{"compound": "rhombohedral In₅NAs₄", "space_group": "R3m", "method": "r2SCAN", "unit cell dimension a [Å]": 4.172, "c [Å]": 51.27, "density [g/cc]": 5.723, "average distance from each atom to its closest neighbor [Å]": 2.497, "smallest first-neighbour distance of indium [Å]": 2.164, "distance from indium to the furthest atom in its first coordination sphere [Å]": 2.642}